Relaxed structures from a DFT study of Pb on Zn's site in Zn4SeS3 (P-43m)

They can include metastable forms and reference structures, such as a clean host or a free molecule. Learned potentials proposed many of the starting structures, and made any amorphous part.

A periodic cell (PbS18Se6Zn23, charge +2), relaxed in r2SCAN with forces of up to 0.32 eV/Å left:
48
Lattice="-5.4591 -5.4591 5.4591 -5.4591 5.4591 5.4591 -5.4591 0 -10.9182" pbc="T T T"
Zn -6.924 1.35 -6.808
S -8.09 -2.639 -5.531
Se -10.911 0.002 -5.453
Se -5.44 0.017 -5.476
S -8.191 2.737 -5.447
Pb -9.557 -4.099 -4.095
Zn -9.507 1.387 -4.063
Zn -6.775 -1.321 -3.988
S -8.179 0.015 -2.727
S -2.741 -0.019 -2.748
S -10.89 2.736 -2.743
S -5.437 2.715 -2.72
S -10.99 -2.635 -2.637
Zn -12.251 1.355 -1.468
Zn -4.063 -1.391 -1.39
Zn -6.837 1.403 -1.388
Zn -6.78 -3.988 -1.326
Zn -9.443 -1.322 -1.324
Zn -9.54 3.989 -1.326
S -8.183 -2.725 0.011
Se -10.926 0.017 0.018
Se -5.457 -0.006 -0.001
S -8.177 2.705 0.014
Zn -9.508 -4.054 1.405
Zn -12.244 -1.468 1.375
Zn -6.856 -1.375 1.403
Zn -9.498 1.395 1.422
Zn -4.085 1.408 1.376
Zn -6.858 4.052 1.396
S -5.458 -2.723 2.731
S -8.181 -0.001 2.735
S -2.727 0.014 2.702
S -10.904 2.732 2.728
S -5.471 2.711 2.723
S -13.556 -0.071 2.818
Zn -6.953 -3.987 3.969
Zn -9.508 -1.388 4.046
Zn -4.107 -1.336 3.999
Zn -4.012 3.978 3.987
Zn -6.868 1.392 4.062
Se -5.589 5.345 5.331
S -8.192 -2.726 5.461
Se -10.909 -0.017 5.463
S -8.204 2.715 5.455
Zn -6.924 -1.335 6.803
Zn -9.542 1.407 6.852
Zn -6.93 3.978 6.913
S -8.208 0.012 8.197

A periodic cell (PbS18Se6Zn23), relaxed in r2SCAN:
48
Lattice="-5.4591 -5.4591 5.4591 -5.4591 5.4591 5.4591 -5.4591 0 -10.9182" pbc="T T T"
Zn -9.501 4.044 -6.868
Zn -6.938 1.392 -6.815
S -7.964 -2.449 -5.756
Se -5.401 0.05 -5.497
S -8.223 2.722 -5.416
Zn -6.791 -1.325 -4.084
Zn -9.516 1.377 -4.051
Zn -12.326 4.045 -4.045
Pb -9.353 -3.911 -3.888
S -10.875 2.727 -2.759
S -5.482 -2.716 -2.714
S -8.187 -0.016 -2.729
S -2.713 -0.025 -2.744
S -5.39 2.651 -2.726
S -11.223 -2.455 -2.501
Zn -12.262 1.4 -1.457
Zn -4.055 -1.395 -1.399
Zn -6.854 1.386 -1.399
Zn -9.548 -1.327 -1.339
Zn -9.516 3.95 -1.313
S -8.179 -2.716 -0.03
Se -5.45 0 -0.002
Se -10.942 0.049 0.066
S -8.175 2.649 0.071
Zn -9.447 -4.069 1.384
Zn -12.235 -1.511 1.394
Zn -6.879 -1.374 1.381
Zn -4.061 1.439 1.359
Zn -6.842 4.033 1.404
Zn -9.524 1.394 1.478
S -5.495 -2.694 2.719
S -2.727 0.059 2.662
S -5.445 2.715 2.735
S -8.186 -0.009 2.757
S -13.38 -0.33 2.995
Zn -6.88 -4.048 4.034
Zn -4.091 -1.305 3.954
Zn -9.532 -1.403 4.052
Zn -12.256 1.37 4.122
Zn -6.855 1.407 4.071
S -8.189 -2.711 5.435
Se -5.52 5.406 5.393
Se -10.866 -0.013 5.519
Se -5.464 -0.002 5.459
S -8.193 2.732 5.463
Zn -6.968 -1.306 6.835
Zn -9.535 1.456 6.885
S -8.239 0.069 8.212

A periodic cell (PbS18Se6Zn23, charge -2), relaxed in r2SCAN with forces of up to 0.18 eV/Å left:
48
Lattice="-5.4591 -5.4591 5.4591 -5.4591 5.4591 5.4591 -5.4591 0 -10.9182" pbc="T T T"
Zn -6.855 1.308 -6.791
S -7.9 -2.385 -5.919
S -8.222 2.684 -5.473
Se -5.519 -0.079 -5.354
Zn -9.505 1.384 -4.073
Zn -12.318 3.993 -4.049
Pb -9.248 -3.778 -3.933
Zn -7.123 -1.775 -3.729
S -2.68 0.01 -2.78
S -10.89 2.669 -2.769
S -8.227 0.057 -2.676
S -5.381 2.663 -2.745
S -11.181 -2.486 -2.463
Zn -7.274 -3.623 -1.925
Zn -12.324 1.349 -1.499
Zn -3.896 -1.369 -1.364
Zn -6.836 1.423 -1.422
Zn -9.571 -1.28 -1.283
Zn -9.607 3.937 -1.261
S -8.233 -2.681 0.035
Se -5.433 -0.029 -0.036
Se -11.018 0.079 0.124
S -8.152 2.635 0.064
Zn -9.505 -4.127 1.331
Zn -4.041 1.417 1.3
Zn -6.805 4.074 1.342
Zn -12.328 -1.527 1.428
Zn -6.847 -1.414 1.38
Zn -9.455 1.363 1.475
S -2.705 0.074 2.612
S -5.455 -2.734 2.685
S -5.462 2.655 2.661
S -8.145 -0.061 2.761
S -10.646 2.755 2.804
S -13.506 -0.393 2.992
Zn -4.082 -1.313 3.885
Zn -6.837 -4.073 4.013
Zn -4.098 3.976 4.014
Zn -9.583 -1.366 4.09
Zn -6.854 1.387 4.062
Se -5.616 5.257 5.296
S -8.169 -2.714 5.397
Se -5.451 -0.043 5.444
Se -11.012 0.063 5.364
S -8.178 2.652 5.505
Zn -6.932 -1.379 6.85
Zn -9.604 1.316 6.796
S -8.272 -0.012 8.167

A periodic cell (PbS18Se6Zn23, charge -4), relaxed in r2SCAN with forces of up to 0.11 eV/Å left:
48
Lattice="-5.4591 -5.4591 5.4591 -5.4591 5.4591 5.4591 -5.4591 0 -10.9182" pbc="T T T"
Zn -6.903 1.413 -6.861
S -7.879 -2.288 -5.764
Se -5.298 0.122 -5.561
S -8.286 2.691 -5.506
Se -10.95 0.045 -5.425
Zn -6.695 -1.244 -4.098
Pb -9.163 -4.102 -3.986
Zn -9.526 1.475 -3.99
Zn -12.315 3.957 -3.985
S -8.089 0.09 -2.803
S -2.729 -0.091 -2.731
S -10.959 2.656 -2.68
S -5.388 2.675 -2.724
S -11.281 -2.47 -2.596
Zn -7.413 -3.627 -1.884
Zn -9.155 -1.797 -1.73
Zn -4.037 -1.472 -1.399
Zn -6.834 1.486 -1.427
Zn -9.528 3.92 -1.415
Zn -12.762 0.923 -0.746
Se -10.556 -0.207 -0.149
Se -5.477 -0.057 -0.028
S -8.18 2.631 0.1
S -8.006 -2.801 0.287
Zn -12.754 -0.838 0.907
Zn -4.066 1.379 1.289
Zn -6.826 4.064 1.327
Zn -9.536 1.257 1.385
Zn -9.461 -4.045 1.493
Zn -6.818 -1.364 1.537
S -2.743 0.052 2.629
S -5.495 2.631 2.642
S -10.832 2.739 2.651
S -8.178 -0.009 2.833
S -5.433 -2.71 2.851
S -13.18 -0.548 3.141
Zn -6.916 -4.093 4.039
Zn -4.067 -1.252 4.042
Zn -4.129 3.987 3.977
Zn -9.636 -1.402 4.083
Zn -6.89 1.432 4.095
Se -5.706 5.212 5.274
S -8.213 -2.715 5.409
Se -10.955 0.067 5.45
S -8.252 2.674 5.526
Zn -7.009 -1.303 6.839
Zn -9.63 1.359 6.898
S -8.307 0.033 8.2

A periodic cell (PbS18Se6Zn23, charge -3, atomic moments summing to 0.5 μB), relaxed in r2SCAN with forces of up to 0.13 eV/Å left:
48
Lattice="-5.4591 -5.4591 5.4591 -5.4591 5.4591 5.4591 -5.4591 0 -10.9182" pbc="T T T"
Zn -6.831 1.362 -6.823
S -7.857 -2.131 -5.976
S -8.224 2.715 -5.475
Se -5.5 -0.019 -5.354
Pb -8.879 -4.183 -4.33
Zn -9.505 1.422 -4.052
Zn -12.357 3.995 -3.951
Zn -7.257 -1.85 -3.715
S -2.685 0.03 -2.78
S -8.213 0.064 -2.698
S -10.932 2.636 -2.712
S -11.083 -2.636 -2.636
Zn -7.322 -3.667 -1.994
Zn -9.554 -1.408 -1.416
Zn -3.898 -1.382 -1.38
Zn -6.842 1.447 -1.434
Zn -12.432 1.345 -1.276
Zn -9.658 3.943 -1.24
Se -5.439 -0.019 -0.056
S -8.178 -2.704 0
Se -10.89 -0.016 0.062
S -8.159 2.626 0.084
Zn -9.478 -4.096 1.309
Zn -4.082 1.454 1.288
Zn -12.316 -1.472 1.402
Zn -6.844 -1.41 1.359
Zn -6.816 4.073 1.351
Zn -9.452 1.325 1.469
S -2.768 0.129 2.611
S -10.821 -2.791 2.708
S -5.472 -2.722 2.713
S -5.472 2.687 2.694
S -8.129 -0.068 2.771
S -10.636 2.751 2.776
S -13.414 -0.487 3.133
Zn -4.166 -1.23 3.916
Zn -6.889 -4.031 4.041
Zn -9.601 -1.349 4.088
Zn -6.879 1.418 4.077
Zn -4.125 4.047 4.073
Se -5.731 5.267 5.335
S -8.199 -2.667 5.414
Se -10.992 0.068 5.412
Se -5.5 0.019 5.485
S -8.198 2.668 5.544
Zn -9.59 1.313 6.847
Zn -6.915 -1.383 6.914
S -8.26 -0.003 8.212

A periodic cell (PbS18Se6Zn23, charge -1, atomic moments summing to 0.5 μB), relaxed in r2SCAN with forces of up to 0.12 eV/Å left:
48
Lattice="-5.4591 -5.4591 5.4591 -5.4591 5.4591 5.4591 -5.4591 0 -10.9182" pbc="T T T"
Zn -6.949 1.344 -6.849
S -7.958 -2.452 -5.834
Se -5.427 0.01 -5.498
S -8.253 2.691 -5.473
Zn -6.847 -1.396 -4.066
Zn -9.523 1.376 -4.075
Pb -9.108 -3.714 -3.674
S -2.715 -0.038 -2.76
S -5.396 2.63 -2.751
S -10.919 2.684 -2.796
S -5.439 -2.718 -2.719
S -8.2 0.003 -2.734
S -11.269 -2.473 -2.511
Zn -6.914 -4.058 -1.459
Zn -12.313 1.353 -1.496
Zn -9.547 -1.377 -1.373
Zn -4.038 -1.404 -1.41
Zn -6.872 1.4 -1.413
Zn -9.573 3.89 -1.335
S -8.195 -2.722 0.007
Se -10.967 0.027 0.042
Se -5.473 -0.023 -0.026
S -8.193 2.63 0.075
Zn -12.268 -1.558 1.346
Zn -4.083 1.419 1.331
Zn -9.467 -4.104 1.366
Zn -6.894 -1.387 1.389
Zn -6.849 4.034 1.374
Zn -9.546 1.369 1.459
S -2.752 0.037 2.619
S -5.513 -2.725 2.698
S -5.472 2.692 2.705
S -8.204 -0.018 2.752
S -13.402 -0.46 2.988
Zn -4.106 -1.338 3.918
Zn -6.854 -4.113 4.047
Zn -9.569 -1.406 4.037
Zn -4.121 4.052 4.048
Zn -6.868 1.392 4.062
S -8.215 -2.736 5.394
Se -5.475 -0.033 5.439
Se -5.486 5.428 5.424
Se -10.93 0.01 5.453
S -8.206 2.708 5.451
Zn -6.991 -1.349 6.806
Zn -9.571 1.419 6.841
Zn -6.852 4.055 6.806
S -8.282 0.03 8.166

A periodic cell (PbS18Se6Zn23, charge +1, atomic moments summing to 0.7 μB), relaxed in r2SCAN with forces of up to 0.12 eV/Å left:
48
Lattice="-5.4591 -5.4591 5.4591 -5.4591 5.4591 5.4591 -5.4591 0 -10.9182" pbc="T T T"
Zn -6.921 1.375 -6.813
S -8.005 -2.541 -5.649
Se -10.91 -0.004 -5.462
Se -5.418 0.023 -5.489
S -8.207 2.726 -5.434
Pb -9.507 -4.052 -4.051
Zn -9.509 1.377 -4.057
Zn -6.776 -1.335 -4.03
S -2.733 -0.024 -2.759
S -10.882 2.73 -2.757
S -8.176 -0.005 -2.73
S -5.411 2.68 -2.723
S -11.102 -2.536 -2.556
Zn -12.249 1.377 -1.46
Zn -4.043 -1.405 -1.4
Zn -6.839 1.385 -1.396
Zn -6.778 -4.037 -1.328
Zn -9.481 -1.329 -1.332
Zn -9.517 3.966 -1.325
S -8.171 -2.722 -0.006
Se -10.922 0.026 0.042
Se -5.445 -0.018 -0.012
S -8.165 2.673 0.036
Zn -9.48 -4.062 1.385
Zn -12.237 -1.489 1.387
Zn -6.855 -1.384 1.394
Zn -9.501 1.39 1.445
Zn -4.062 1.402 1.357
Zn -6.849 4.035 1.404
S -5.464 -2.719 2.721
S -8.18 -0.017 2.738
S -2.718 0.028 2.685
S -10.909 2.729 2.737
S -5.451 2.69 2.711
S -13.457 -0.195 2.911
Zn -6.919 -4.019 3.986
Zn -9.511 -1.405 4.048
Zn -4.086 -1.332 3.978
Zn -4.019 3.99 3.995
Zn -6.856 1.386 4.054
Se -5.617 5.296 5.286
S -8.183 -2.727 5.447
Se -10.886 -0.031 5.489
S -8.203 2.695 5.452
Zn -6.931 -1.331 6.82
Zn -9.535 1.407 6.868
Zn -6.913 3.993 6.886
S -8.21 0.028 8.201

A periodic cell (PbS36Se12Zn47, charge +2), relaxed in r2SCAN:
96
Lattice="5.4591 10.9182 5.4591 5.4591 5.4591 -10.9182 -5.4591 10.9182 -5.4591" pbc="T T T"
Zn 1.349 14.896 -12.234
Se 0.004 10.929 -10.913
S 2.754 13.636 -10.9
Se 0.01 16.387 -10.906
S 2.733 19.119 -10.896
Zn 3.974 9.601 -9.578
Zn 1.406 12.319 -9.513
Zn -1.411 14.969 -9.534
Zn 4.062 14.992 -9.5
Zn 1.408 17.78 -9.492
Zn 4.068 20.462 -9.501
S 2.722 10.934 -8.166
S 0.017 13.674 -8.204
S 5.46 13.651 -8.193
S 2.738 16.387 -8.185
S 5.454 19.114 -8.191
S 2.724 21.842 -8.188
S 5.46 24.555 -8.181
S 5.371 8.296 -8.088
Zn 1.386 9.511 -6.873
Zn -1.315 12.267 -6.944
Zn 4.063 12.349 -6.855
Zn 1.418 14.993 -6.857
Zn 6.841 14.977 -6.864
Zn 4.061 17.792 -6.856
Zn 1.39 20.439 -6.87
Zn 6.833 20.449 -6.871
Zn 3.976 6.808 -6.775
Zn 6.927 9.605 -6.774
Zn 4.038 23.219 -6.845
Se 0.006 5.469 -5.456
Se 0.014 10.929 -5.451
S 8.173 13.642 -5.463
S 2.723 13.654 -5.462
S -2.626 13.754 -5.547
Se 0.012 16.399 -5.479
Se 5.449 16.374 -5.47
S 2.723 19.116 -5.471
S 8.167 19.112 -5.46
S 2.715 8.215 -5.444
Se 5.441 10.94 -5.449
Zn 1.407 6.859 -4.055
Zn -1.314 9.438 -4.114
Pb -4.09 12.27 -4.091
Zn 1.428 12.322 -4.053
Zn 4.051 14.98 -4.07
Zn 1.421 17.78 -4.069
Zn 6.82 17.771 -4.069
Zn 4.06 20.429 -4.088
Zn 4.062 9.535 -4.043
Zn 6.851 12.321 -4.039
Zn 9.433 14.898 -3.977
Zn -1.312 15.065 -3.993
S -2.726 5.456 -2.728
S 2.754 5.474 -2.739
S 0.02 8.178 -2.708
S 5.458 8.195 -2.738
S 2.735 10.928 -2.722
S 0.024 13.66 -2.728
S 5.449 13.657 -2.737
S 2.732 16.383 -2.737
S 8.17 16.387 -2.728
S -0.004 19.101 -2.746
S 5.452 19.115 -2.738
S 2.732 21.846 -2.748
S -2.605 10.833 -2.607
Zn 1.346 4.139 -1.486
Zn 1.482 20.357 -1.486
Zn -1.405 6.847 -1.41
Zn 4.065 6.89 -1.399
Zn 1.42 9.533 -1.399
Zn 4.065 12.332 -1.399
Zn 1.42 15.003 -1.392
Zn 6.832 14.97 -1.401
Zn -1.376 17.788 -1.377
Zn 4.075 17.759 -1.422
Zn -1.305 12.409 -1.307
Se 0.011 5.471 0.007
S 2.726 8.191 -0.001
Se 0.016 10.908 0.015
Se 5.45 10.915 -0.011
S 2.728 13.654 -0.007
S 8.181 13.655 -0.009
Se 0.008 16.384 0.007
S 2.738 19.096 -0.001
Zn 1.409 6.878 1.408
Zn 4.056 9.519 1.38
Zn 1.395 12.348 1.395
Zn 6.851 12.312 1.36
Zn 4.048 14.989 1.373
Zn 1.41 17.764 1.409
S 2.74 5.481 2.739
S 2.713 10.912 2.712
S 5.461 13.653 2.707
Zn 3.968 12.405 3.967
Se 5.308 10.78 5.308

A periodic cell (PbS36Se12Zn47), relaxed in r2SCAN:
96
Lattice="5.4591 10.9182 5.4591 5.4591 5.4591 -10.9182 -5.4591 10.9182 -5.4591" pbc="T T T"
Pb 1.577 17.959 -14.799
S 2.727 10.928 -13.647
S 2.972 16.053 -13.402
Zn 4.067 12.306 -12.303
Zn 1.382 14.873 -12.243
Se 0.004 16.395 -10.95
S 2.717 19.106 -10.951
Se 0.001 10.938 -10.925
Se 5.463 10.897 -10.911
S 2.763 13.605 -10.865
Se 5.515 16.37 -10.86
Zn 3.946 9.606 -9.525
Zn 1.403 12.325 -9.517
Zn 6.858 12.316 -9.516
Zn -1.386 14.999 -9.538
Zn 4.073 14.98 -9.5
Zn 1.398 17.785 -9.527
Zn 4.044 20.436 -9.54
Zn 6.851 23.233 -9.523
S -0.004 8.207 -8.182
S 0.054 13.693 -8.245
S 5.475 13.653 -8.174
S 2.743 16.403 -8.198
S 5.454 19.125 -8.204
S 2.723 21.843 -8.202
S 5.444 24.559 -8.194
S 2.673 10.983 -8.148
S 5.131 8.44 -7.946
Zn -1.327 12.322 -6.973
Zn 1.416 15.007 -6.865
Zn 6.866 15 -6.852
Zn 4.066 17.802 -6.865
Zn 6.84 20.449 -6.875
Zn 1.401 20.458 -6.86
Zn 4.039 23.233 -6.869
Zn 3.944 6.86 -6.784
Zn 1.382 9.543 -6.841
Zn 6.809 9.587 -6.8
Zn 4.05 12.354 -6.843
S -2.491 13.9 -5.786
S 2.731 2.745 -5.463
Se -0.014 5.475 -5.462
Se -0.035 10.937 -5.454
S 8.179 13.644 -5.463
Se 10.871 16.338 -5.504
Se 0.052 16.448 -5.483
Se 5.456 16.396 -5.461
S 2.749 19.141 -5.469
S 8.168 19.129 -5.468
S 2.671 8.231 -5.404
Se 5.436 10.988 -5.403
S 2.717 13.676 -5.445
Zn 1.391 6.863 -4.062
Zn -1.33 9.415 -4.077
Zn 1.39 12.326 -4.059
Zn -1.343 15.045 -4.109
Zn 4.058 15.001 -4.056
Zn 9.492 14.968 -4.057
Zn 1.428 17.817 -4.072
Zn 6.849 17.8 -4.058
Zn 4.072 20.459 -4.064
Zn 4.051 9.545 -4.042
Zn 6.848 12.356 -4.028
S 2.762 5.522 -2.792
S 0.042 8.139 -2.699
S 5.47 8.214 -2.741
S 2.712 10.939 -2.716
S -0.034 13.647 -2.741
S 5.445 13.677 -2.71
S 2.713 16.386 -2.736
S 8.169 16.386 -2.733
S -0.009 19.104 -2.742
S 2.723 21.846 -2.746
Zn 1.389 4.148 -1.512
Zn 4.068 6.888 -1.416
Zn 1.401 9.515 -1.393
Zn 4.047 12.337 -1.394
Zn 1.377 14.977 -1.415
Zn 6.849 14.996 -1.389
Zn -1.419 17.771 -1.419
Zn 4.045 17.776 -1.419
Zn 1.398 20.426 -1.426
Zn -1.344 12.278 -1.343
S 2.733 8.188 0.008
Se 5.453 10.934 -0.002
S 2.712 13.665 -0.006
Se -0.012 16.384 -0.011
S 2.719 19.1 -0.013
Zn 4.056 9.529 1.395
Zn 1.423 12.332 1.424
Zn 6.856 12.338 1.391
Zn 4.039 14.988 1.383
S 2.716 5.436 2.717
S 2.746 10.934 2.742
S 5.448 13.67 2.71
Zn 4.057 12.358 4.058

A periodic cell (PbS36Se12Zn47, charge +1, atomic moments summing to 0.7 μB), relaxed in r2SCAN:
96
Lattice="5.4591 10.9182 5.4591 5.4591 5.4591 -10.9182 -5.4591 10.9182 -5.4591" pbc="T T T"
Zn 1.377 14.887 -12.245
S 2.754 13.607 -10.893
Se 0.009 16.39 -10.936
S 2.737 19.114 -10.914
Zn 3.969 9.591 -9.546
Zn 1.399 12.311 -9.522
Zn -1.401 14.982 -9.544
Zn 4.062 14.973 -9.515
Zn 1.406 17.781 -9.511
Zn 4.067 20.459 -9.512
S 2.699 10.949 -8.164
S 5.461 13.642 -8.192
S 0.029 13.673 -8.228
S 2.742 16.385 -8.2
S 5.46 19.118 -8.195
S 2.725 21.847 -8.193
S 5.459 24.56 -8.19
S 5.262 8.367 -8.012
Zn -1.331 12.294 -6.952
Zn 1.376 9.524 -6.859
Zn 1.413 14.991 -6.869
Zn 6.847 14.975 -6.867
Zn 4.068 17.782 -6.868
Zn 6.846 20.442 -6.87
Zn 1.397 20.451 -6.864
Zn 4.041 23.234 -6.859
Zn 3.966 6.833 -6.794
Zn 6.878 9.589 -6.779
Zn 4.054 12.345 -6.848
S -2.554 13.825 -5.656
S 8.166 13.635 -5.465
S 2.722 13.665 -5.453
Se 0.033 16.416 -5.481
Se 5.46 16.378 -5.47
S 2.739 19.12 -5.481
S 8.177 19.112 -5.463
Se 5.456 21.841 -5.469
S 2.691 8.212 -5.432
Se -0.014 10.934 -5.447
Se 5.44 10.959 -5.425
Zn 1.391 6.852 -4.066
Zn -1.326 9.43 -4.082
Zn 1.412 12.323 -4.051
Zn 4.058 14.995 -4.06
Zn 1.428 17.797 -4.077
Zn 6.84 17.781 -4.069
Zn 4.057 20.438 -4.082
Zn 4.048 9.532 -4.049
Pb -4.045 12.327 -4.045
Zn 6.844 12.339 -4.03
Zn 9.457 14.919 -4.018
Zn -1.32 15.048 -4.039
S 2.749 5.488 -2.766
S -0.007 19.094 -2.754
S 0.026 8.149 -2.706
S 5.462 8.202 -2.74
S 2.722 10.927 -2.716
S 0.004 13.655 -2.723
S 5.441 13.664 -2.721
S 2.725 16.388 -2.735
S 8.173 16.381 -2.739
S 5.453 19.117 -2.74
S 2.722 21.841 -2.743
S -2.547 10.724 -2.547
Zn 1.372 4.132 -1.489
Zn 1.441 20.377 -1.46
Zn -1.397 6.828 -1.398
Zn 4.064 6.878 -1.412
Zn 1.404 9.517 -1.398
Zn 4.055 12.328 -1.391
Zn 1.406 15 -1.394
Zn 6.838 14.982 -1.403
Zn -1.405 17.782 -1.406
Zn 4.058 17.774 -1.42
Zn -1.324 12.343 -1.324
Se 0.005 5.444 0.006
S 2.727 8.181 -0.001
Se 0.034 10.906 0.035
Se 5.449 10.919 -0.001
S 2.722 13.659 -0.001
S 8.177 13.658 -0.009
Se -0.004 16.394 -0.003
Se 5.446 16.382 -0.006
S 2.729 19.101 0.001
Zn 1.401 6.86 1.401
Zn 4.049 9.516 1.386
Zn 1.409 12.335 1.409
Zn 6.85 12.323 1.38
Zn 4.047 14.982 1.384
Zn 1.403 17.765 1.403
S 2.726 5.454 2.727
S 2.719 10.918 2.72
S 5.454 13.655 2.717
S 2.73 16.374 2.729
Zn 4.006 12.368 4.006
Se 5.305 10.765 5.306

A periodic cell (PbS18Se6Zn23, charge +2), relaxed in HSE06 with forces of up to 0.24 eV/Å left:
48
Lattice="-5.4591 -5.4591 5.4591 -5.4591 5.4591 5.4591 -5.4591 0 -10.9182" pbc="T T T"
Zn -6.918 1.351 -6.803
S -8.102 -2.635 -5.532
Se -10.911 0.018 -5.453
Se -5.442 0.006 -5.467
S -8.198 2.735 -5.45
Pb -9.549 -4.086 -4.1
Zn -9.513 1.391 -4.054
Zn -6.777 -1.331 -3.978
S -8.178 0.016 -2.727
S -2.731 -0.006 -2.733
S -10.912 2.737 -2.741
S -5.441 2.716 -2.714
S -10.982 -2.635 -2.647
Zn -12.255 1.346 -1.458
Zn -4.051 -1.39 -1.388
Zn -6.837 1.4 -1.384
Zn -6.772 -3.982 -1.315
Zn -9.434 -1.325 -1.321
Zn -9.545 3.983 -1.327
S -8.18 -2.724 0.022
Se -10.912 0.014 0.02
Se -5.456 -0.011 -0.007
S -8.167 2.717 0.011
Zn -9.507 -4.055 1.411
Zn -12.238 -1.472 1.365
Zn -6.853 -1.371 1.405
Zn -9.488 1.401 1.419
Zn -4.09 1.397 1.378
Zn -6.858 4.06 1.405
Zn -1.489 -1.478 1.457
S -5.457 -2.735 2.712
S -8.187 -0.004 2.734
S -2.734 0.014 2.721
S -10.893 2.73 2.734
S -5.467 2.717 2.724
S -13.553 -0.063 2.816
Zn -6.948 -3.973 3.975
Zn -4.13 -1.338 3.994
Zn -4.001 3.983 3.973
Zn -9.516 -1.384 4.051
Zn -6.865 1.389 4.05
Se -5.597 5.33 5.322
S -8.192 2.71 5.448
S -8.209 -2.731 5.463
Se -10.919 -0.025 5.465
Zn -6.924 -1.337 6.786
Zn -9.54 1.399 6.834
S -8.198 0.013 8.181

A periodic cell (PbS18Se6Zn23, charge +1, net moment 1 μB), relaxed in HSE06 with forces of up to 0.16 eV/Å left:
48
Lattice="-5.4591 -5.4591 5.4591 -5.4591 5.4591 5.4591 -5.4591 0 -10.9182" pbc="T T T"
Zn -6.919 1.372 -6.81
S -8.02 -2.553 -5.637
Se -10.909 -0.005 -5.46
Se -5.419 0.022 -5.489
S -8.203 2.729 -5.434
Zn -9.51 1.377 -4.059
Pb -9.5 -4.051 -4.046
Zn -6.776 -1.333 -4.032
S -2.731 -0.025 -2.757
S -10.882 2.731 -2.755
S -8.177 -0.004 -2.731
S -5.413 2.681 -2.722
S -11.088 -2.551 -2.568
Zn -12.248 1.374 -1.458
Zn -4.046 -1.403 -1.399
Zn -6.839 1.384 -1.395
Zn -6.778 -4.037 -1.328
Zn -9.481 -1.329 -1.33
Zn -9.518 3.969 -1.325
S -8.173 -2.724 -0.006
Se -10.924 0.026 0.04
Se -5.447 -0.018 -0.011
S -8.166 2.675 0.034
Zn -9.482 -4.065 1.386
Zn -12.234 -1.487 1.386
Zn -6.855 -1.382 1.393
Zn -9.502 1.39 1.443
Zn -4.065 1.4 1.356
Zn -6.847 4.036 1.401
S -5.464 -2.721 2.719
S -8.179 -0.015 2.74
S -2.716 0.027 2.686
S -10.911 2.73 2.735
S -5.452 2.691 2.712
S -13.466 -0.183 2.9
Zn -6.918 -4.018 3.986
Zn -4.089 -1.331 3.978
Zn -4.019 3.99 3.996
Zn -9.514 -1.403 4.05
Zn -6.853 1.386 4.057
Se -5.608 5.307 5.297
S -8.184 -2.728 5.447
Se -10.889 -0.03 5.487
S -8.201 2.698 5.45
Zn -6.931 -1.332 6.819
Zn -9.535 1.406 6.862
Zn -6.912 3.991 6.886
S -8.21 0.029 8.202

A periodic cell (PbS18Se6Zn23), relaxed in HSE06:
48
Lattice="-5.4591 -5.4591 5.4591 -5.4591 5.4591 5.4591 -5.4591 0 -10.9182" pbc="T T T"
Zn -9.503 4.048 -6.865
Zn -6.936 1.391 -6.812
S -7.978 -2.46 -5.752
Se -5.395 0.049 -5.501
S -8.226 2.723 -5.415
Zn -6.791 -1.322 -4.092
Zn -9.517 1.371 -4.054
Zn -12.324 4.05 -4.05
Pb -9.343 -3.91 -3.879
S -10.874 2.729 -2.766
S -5.488 -2.711 -2.712
S -8.188 -0.02 -2.728
S -2.71 -0.025 -2.74
S -5.385 2.646 -2.723
S -11.216 -2.466 -2.514
Zn -12.259 1.4 -1.459
Zn -4.058 -1.392 -1.398
Zn -6.855 1.386 -1.399
Zn -9.556 -1.323 -1.335
Zn -9.515 3.942 -1.311
S -8.18 -2.714 -0.034
Se -5.454 -0.002 -0.003
Se -10.947 0.053 0.072
S -8.169 2.648 0.078
Zn -9.445 -4.074 1.38
Zn -12.232 -1.517 1.395
Zn -6.882 -1.372 1.381
Zn -4.066 1.436 1.355
Zn -6.837 4.037 1.405
Zn -9.529 1.396 1.481
S -5.497 -2.695 2.716
S -2.725 0.062 2.658
S -5.443 2.715 2.737
S -8.187 -0.006 2.758
S -13.383 -0.332 2.991
Zn -6.877 -4.046 4.036
Zn -4.094 -1.303 3.951
Zn -9.533 -1.402 4.054
Zn -12.255 1.365 4.123
Zn -6.853 1.406 4.072
S -8.189 -2.712 5.436
Se -5.51 5.422 5.403
Se -10.863 -0.013 5.52
Se -5.467 -0.003 5.459
S -8.193 2.734 5.46
Zn -6.971 -1.304 6.835
Zn -9.535 1.455 6.882
S -8.243 0.071 8.214

A periodic cell (PbS18Se6Zn23, charge -1, net moment 1 μB), relaxed in HSE06:
48
Lattice="-5.4591 -5.4591 5.4591 -5.4591 5.4591 5.4591 -5.4591 0 -10.9182" pbc="T T T"
Zn -6.947 1.34 -6.853
S -7.96 -2.459 -5.825
Se -5.428 0.01 -5.496
S -8.252 2.687 -5.477
Zn -6.849 -1.389 -4.066
Zn -9.532 1.378 -4.077
Pb -9.122 -3.724 -3.683
S -2.711 -0.037 -2.751
S -5.399 2.633 -2.752
S -10.925 2.686 -2.791
S -5.444 -2.717 -2.725
S -8.204 0.006 -2.742
S -11.265 -2.477 -2.519
Zn -6.916 -4.048 -1.454
Zn -12.305 1.343 -1.488
Zn -9.544 -1.377 -1.387
Zn -4.038 -1.407 -1.408
Zn -6.875 1.4 -1.421
Zn -9.574 3.897 -1.339
S -8.203 -2.717 0.006
Se -10.955 0.016 0.042
Se -5.475 -0.02 -0.03
S -8.196 2.629 0.068
Zn -12.272 -1.558 1.343
Zn -4.08 1.417 1.329
Zn -9.465 -4.107 1.372
Zn -6.889 -1.389 1.388
Zn -6.855 4.034 1.37
Zn -9.541 1.364 1.461
S -2.75 0.029 2.619
S -5.512 -2.727 2.702
S -5.47 2.694 2.698
S -8.199 -0.026 2.754
S -13.398 -0.447 2.988
Zn -4.11 -1.337 3.924
Zn -9.572 -1.409 4.041
Zn -6.849 -4.109 4.058
Zn -6.866 1.395 4.056
Zn -4.122 4.051 4.054
S -8.216 -2.734 5.396
Se -5.479 -0.027 5.438
Se -5.467 5.447 5.441
Se -10.934 0.01 5.451
S -8.206 2.703 5.453
Zn -6.991 -1.346 6.803
Zn -9.572 1.416 6.846
Zn -6.847 4.056 6.802
S -8.282 0.025 8.171
